First-principles data

AsGa7Sb6 [I-4m2] by HSE06 hybrid DFT => average volume per atom 28.0 Å³/atom